First-principles data

* Na6O(AsO4)I [F-43m]: DFT (r2SCAN) As–O nearest-neighbor distance 1.70 angstrom, Na–O nearest-neighbor distance 2.25 angstrom, Na–I nearest-neighbor distance 3.40 angstrom
* Co4BP3 [Pm]: DFT (r2SCAN) Co–B nearest-neighbor distance 2.07 angstrom, Co–P nearest-neighbor distance 2.15 angstrom